Calculations on the reaction CHNH2* → CNH2* + H* on Si-terminated TaSi2(10-12) with harmonic transition-state theory on RPBE//rev-vdW-DF2 (remark: the surface itself rearranges) yield a log₁₀ of the forward rate constant k_f (s⁻¹) at 200 °C of 4.4, a log₁₀ of the forward rate constant k_f (s⁻¹) at 300 °C of 6.0, a log₁₀ of the forward rate constant k_f (s⁻¹) at 400 °C of 7.1 and a log₁₀(k_−1/s⁻¹), reverse step, per site with θ = 1 for each reacting adsorbate, T = 300 °C of 5.4.
Calculations on an isolated pair of neutral K and Y atoms (lowest electronic state found, relative to the separate atoms) with scalar-relativistic r²SCAN (remark: not checked against measurements) yield an interatomic potential at 0.25 Å of 8046.0 eV, an interatomic potential at 0.3 Å of 5285.2 eV, an interatomic potential at 0.35 Å of 3686.3 eV, an interatomic potential at 0.4 Å of 2598.6 eV, an interatomic potential at 0.45 Å of 1843.3 eV and an interatomic potential at 0.5 Å of 1348.5 eV.
Calculations on the reaction Si(nBu)(OH)3 → C4H11O3Si* + H* (by O-H scission; Si(nBu)(OH)3 = butyltrihydroxysilane) on a-HfO2 with a surface OH coverage of 6.7 per nm² (A = 1.19 nm² per cell) with r²SCAN+rVV10 (remark: one patch of a glass that a learned potential made; other bonds change too; the product is barely a minimum) yield a H-O distance of the bond formed in the reaction, in the product geometry of 1.06 Å and an O-Hf distance of the bond formed in the reaction, in the product geometry of 2.35 Å.
Calculations on the band of the Si-Si stretch of SiH2 bonded to Cl and Si (mixed with the motion of the slab's own bonds; one mode per cell) at the reacting site after the step SiH2Cl2(g) → SiH2Cl* + Cl* (at an adatom and the nearest rest atom (bare Si and bare Si)) on clean Si(111)-2×2 with adatoms (in-plane cell area of 1.5 nm²) with GGA-PBEsol (remark: not checked against measurements; the product may have lower forms) yield a surface-normal component of the infrared intensity per cell of 0.2 km/mol.
Calculations on the reaction [C2HN3]H* + RuO4 → [C2HN3]ORuO2(OH)* at a full inhibitor layer of 1,2,4-triazole (bound by triazole + OH* → C2H2N3* + H2O; 3.4 per nm²), less one molecule per cell, on amorphous SiO2 with 4.1 OH per nm² (1.45 nm² cell) with rev-vdW-DF2//r²SCAN+rVV10 (remark: not checked against measurements; from a constrained structure, not a true saddle; one patch of a glass that a learned potential made; the slab has a lower form) yield an energy of the transition state with respect to the separated reactants of 0.62 eV and a surface reaction barrier starting from the adsorbed state of 1.02 eV.
With PBEsol (partly with r²SCAN force constants) + T-matrix and Boltzmann transport, we obtain for Sb incorporated on the Ga sublattice in zinc-blende GaAs (N_defect = 1e20 cm^-3, charge state +2, free-carrier scattering omitted) (remark: the same calculation in r2SCAN missed its lab check on dopants that give free carriers; the defect's scattering is probably a little low; the change in the bonds probably reaches beyond the atoms calculated; from a small supercell, whose images affect the defect strongly) an average phonon-defect scattering rate at 0.5 THz due to force-constant changes only of 0.0063 ns⁻¹, an average phonon-defect scattering rate at 1 THz due to force-constant changes only of 0.12 ns⁻¹, an average phonon-defect scattering rate at 1.5 THz due to force-constant changes only of 1.4 ns⁻¹, an average phonon-defect scattering rate at 2 THz due to force-constant changes only of 26 ns⁻¹, an average phonon-defect scattering rate at 3 THz due to force-constant changes only of 15 ns⁻¹ and an average phonon-defect scattering rate at 4 THz due to force-constant changes only of 3.4 ns⁻¹.
Calculations on a single Cr atom on freestanding graphene containing a 21.8° tilt grain boundary composed of 5-7 rings (at its landing site) with r²SCAN+rVV10 yield a QTAIM charge of Cr of 0.97 e, a m_Hirshfeld(Cr) of 4.27 μB, a total magnetic moment of 4 μB and a closest Cr–C distance of 2.29 Å.
With GGA-PBEsol, we obtain for the band of the antisymmetric N-C stretch of CH3 bonded to N (mixed with the bend of OH bonded to two Al; rock of CH3 bonded to N; one mode per cell) at the reacting site after the step O-H* + SiMe2(NMe2)2 → O-SiMe2(NMe2)* + HNMe2 on hydroxylated α-Al2O3(0001), with 15.3 bridging OH per nm² (1.4 nm² cell) (remark: not checked against measurements; the product may have lower forms) a surface-normal component of the infrared intensity per cell of 1.2 km/mol.
With B2GP-PLYP-D3(BJ)//ωB97X-D3(BJ), we obtain for the gas-phase electron-impact dissociative ionization CBr3I + e⁻ → I⁺ + CBr3 + 2e⁻ (remark: this method's mean absolute error is over its lab check's limit) an E_th (thermochemical, 0 K) of 11.95 eV.
Calculations on bond scission in CHC(CH)N* yielding CHCCH* + N* on Si-terminated CoSi2(111) after adsorption of an additional 16.1 Si atoms nm⁻² (in-plane cell area 1.12 nm²) with harmonic transition-state theory on RPBE//rev-vdW-DF2 yield a log₁₀ of the forward rate constant k_f (s⁻¹) at 200 °C of 3.2, a log₁₀ of the forward rate constant k_f (s⁻¹) at 300 °C of 5.0 and a log₁₀ of the forward rate constant k_f (s⁻¹) at 400 °C of 6.3.
Calculations on an isolated pair of neutral Na and Sr atoms (lowest electronic state found, relative to the separate atoms) with scalar-relativistic ωB97M-V (remark: not checked against measurements) yield an interatomic potential at 0.2 Å of 7998.2 eV, an interatomic potential at 0.25 Å of 5014.8 eV, an interatomic potential at 0.3 Å of 3280.8 eV, an interatomic potential at 0.35 Å of 2236.7 eV, an interatomic potential at 0.4 Å of 1588.0 eV and an interatomic potential at 0.45 Å of 1168.6 eV.
With r²SCAN-D4//ωB97X-D3(BJ), we obtain for the gas-phase dissociation MgMeCl → MgCl + CH3 (remark: not checked against measurements) a bond dissociation energy at 0 K of 2.46 eV.